According to B3LYP-D4/C-PCM with 12 explicit outer waters, [Ti(C4H5O4)(OH)3(H2O)]⁰(aq) (octahedral, singlet, ligand bound by 2 carboxyl O, protonated at carboxyl O; ligand, in any protonation state: succinate) has an average distance from titanium to the coordinated carboxyl oxygen of 2.204 Å, a mean Ti–O(hydroxo) distance of 1.827 Å, an average Ti–OH₂ bond length of 2.187 Å, a nHB donated to outer-shell waters of 6 and a no. of H-bonds accepted from outer H₂O of 8.
At the B3LYP-D4/C-PCM with 12 explicit outer waters level, [Ti(C2O4)(OH)2(H2O)2]⁰(aq) (octahedral, singlet, ligand bound by 2 carboxyl O; ligand, in any protonation state: oxalate) shows an average distance from titanium to the coordinated carboxyl oxygen of 2.038 Å, a mean Ti–O(hydroxo) distance of 1.806 Å, an average Ti–OH₂ bond length of 2.120 Å, a nHB donated to outer-shell waters of 5 and a no. of H-bonds accepted from outer H₂O of 4.
According to B3LYP-D4/C-PCM with 12 explicit outer waters, [Ti(C2O4)(OH)3(H2O)]− in water (octahedral, singlet, ligand bound by 2 carboxyl O; ligand, in any protonation state: oxalate) has an average distance from titanium to the coordinated carboxyl oxygen of 2.107 Å, a mean Ti–O(hydroxo) distance of 1.842 Å, an average Ti–OH₂ bond length of 2.268 Å, a nHB donated to outer-shell waters of 5 and a no. of H-bonds accepted from outer H₂O of 7.
At the B3LYP-D4/C-PCM with 12 explicit outer waters level, Ti(C2O4)(OH)(H2O)3⁺ (aq) (octahedral, singlet, ligand bound by 2 carboxyl O; ligand, in any protonation state: oxalate) shows an average distance from titanium to the coordinated carboxyl oxygen of 1.993 Å, a mean Ti–O(hydroxo) distance of 1.746 Å, an average Ti–OH₂ bond length of 2.043 Å, a nHB donated to outer-shell waters of 7 and a no. of H-bonds accepted from outer H₂O of 1.